Formula; Symmetry; Functional; Result
orthorhombic ZrTiCuZn; No. 28; r²SCAN; "mean Bader charge (Zr) 1.16 e; mean Bader charge (Ti) 1.17 e; mean Bader charge (Cu) -1.26 e; mean Bader charge (Zn) -1.07 e"
Zr4RhCu; I422; r²SCAN; "mean Bader charge (Zr) 0.78 e; mean Bader charge (Rh) -1.87 e; mean Bader charge (Cu) -1.27 e"
tetragonal Ti2AgZn; No. 99; r²SCAN; "mean Bader charge (Ag) -0.64 e; mean Bader charge (Zn) -0.38 e"
hexagonal Cr2Co3Ir3; No. 187; r²SCAN; "mean Bader charge (Cr) 0.95 e; mean Bader charge (Co) 0.12 e; mean Bader charge (Ir) -0.76 e"
orthorhombic La3Ni6Zn5; No. 71; r²SCAN; "mean Bader charge (La) 1.36 e; mean Bader charge (Ni) -0.50 e; mean Bader charge (Zn) -0.22 e"
tetragonal SrScMgPt2; No. 119; r²SCAN; "mean Bader charge (Sr) 1.39 e; mean Bader charge (Sc) 1.52 e; mean Bader charge (Mg) 1.50 e; mean Bader charge (Pt) -2.20 e"
orthorhombic Tm5Pd2In4; No. 55; r²SCAN; "mean Bader charge (Tm) 1.45 e; mean Bader charge (Pd) -1.60 e; mean Bader charge (In) -1.01 e"
orthorhombic CsLi2Br2Cl; No. 63; r²SCAN+rVV10; "mean Bader charge (Cs) 0.86 e; mean Bader charge (Li) 0.89 e; mean Bader charge (Br) -0.86 e; mean Bader charge (Cl) -0.91 e"
orthorhombic Cs2Bi2MnS5; No. 62; r²SCAN+rVV10; "mean Bader charge (Cs) 0.81 e; mean Bader charge (Bi) 1.36 e; mean Bader charge (Mn) 1.16 e; mean Bader charge (S) -1.10 e"
hexagonal ReTc2N; No. 187; r²SCAN; "mean Bader charge (Re) 0.02 e; mean Bader charge (Tc) 0.60 e; mean Bader charge (N) -1.22 e"
hexagonal La3Mg3IrPt2; No. 189; r²SCAN; "mean Bader charge (La) 1.38 e; mean Bader charge (Mg) 1.38 e; mean Bader charge (Ir) -3.58 e; mean Bader charge (Pt) -2.35 e"
monoclinic YCuSnSe3; No. 11; r²SCAN+rVV10; "mean Bader charge (Y) 1.92 e; mean Bader charge (Cu) 0.30 e; mean Bader charge (Sn) 1.04 e; mean Bader charge (Se) -1.09 e"